Simulation summary

Formula; Space group; Case; Functional; Computed bandgap [eV]; lab value
CdSnCl6; R-3; (11-20) surface, 9.4 Å film; DFT-HSE06; 2.53; -
CaRuP; P4/nmm; (100) surface, 12.1 Å film; AM05; 0.00; -
ScAlGe (scandium aluminum germanide); #63; (100) surface, film thickness 5.9 Å; DFT-r2SCAN; 0.00; -
Cs2SeF4Cl2(101) surface; #87; film thickness 11.6 Å; HISS+SOC; 4.40; -
Hf3TaRh2 intermetallic; #123; (110) surface, film thickness 4.6 Å; r²SCAN+SOC; 0.00; -
orthorhombic PtSi(001) surface; -; film thickness 11.8 Å; DFT-r2SCAN; 0.00; bulk PtSi (B31, Pnma): band gap = 0 eV (a metal, no gap)
Mg2PdAu8 intermetallic; #12; (001) surface, film thickness 6.2 Å; DFT-HSE06; 0.00; -
TiMoSi4 (titanium molybdenum silicide); #12; (100) surface, film thickness 13.5 Å; DFT-PBEsol; 0.00; -